First-principles data

With r²SCAN + one-dimensional multiphonon theory with HSE06 coupling, we obtain for Vac<sub>Ga</sub> in gallium antimonide-I (net spin 1 μB at charge -2 and 0 μB at charge -3) (remark: depends on the cell's size; from an extrapolated curve; other routes probably dominate; such values missed their lab check badly, and real capture can be far faster) a direct multiphonon hole capture cross-section at 300 K, charge state -3 of 6.3e-22 cm².